With r²SCAN, we obtain for RuFe2AlC (space group P4/mmm) (remark: doubtful) an enthalpy of formation of -0.06 eV per atom.